Calculated properties

[HSEsol] chalcopyrite CdSiAs2: volume = 23.3 Å³ per atom
[r2SCAN] V3S4 (P63/m), NM calculation: formation energy = -1.16 eV per atom